Computed values

r²SCAN predicts that the (010) surface of Sc3IrO [Cmcm] has a surface energy σ of 1.27 J/m2.

r²SCAN predicts that rhombohedral Y8P3S4 [R-3m] has a computed bandgap of 0.00 eV.

r²SCAN gives orthorhombic RuEr3C4 [Immm] an energy width of the hyperbolic regime of 0.00 eV, a C*ab of 6, a lightness index L* of 69, a CIELAB a* of 3, a CIE b* of -5 and a minimum plasma frequency over polarization directions of 2.20 eV.

Meep, on r2SCAN predicts that HfZr3 [P-6m2] has a polarization extinction ratio (PER) of the wire grid at 365 nm of 28.8 dB and a WGP transmittance at 365 nm of 69 %.

r2SCAN+rVV10 predicts that trigonal Zn4MgTe5 [P3m1] has a crystal density of 5.27 g cm⁻³, an energy above the convex hull of competing phases of 17 meV per atom and a cohesive energy per atom of 2.72 eV/atom.

HSEsol predicts that Ba2AsCl [R-3m] has an atomic volume of 35.5 Å3/atom.

Boltzmann equation in r2SCAN gives triclinic Ga4Sr3O9 [P-1] a wave-like tunneling fraction of the lattice thermal conductivity at room temperature from the Boltzmann transport equation with r2SCAN of 21.16 %, a lattice thermal conductivity anisotropy ratio κ_max/κ_min at room temperature (BTE, r2SCAN) of 1.39, a minimum principal component of κph(300 K) from the BTE at the r²SCAN level of 1.79 W/(m·K), a mean relative spectral width of the phonon modes at room temperature from Boltzmann transport theory at the r²SCAN level of 2.65 % and an orientationally averaged κ_lat at room temperature from r2SCAN of 2.14 W/(m·K).

r²SCAN predicts that orthorhombic Te2SeO7 [Pmn2_1] has a net magnetization of 0.00 μB per atom.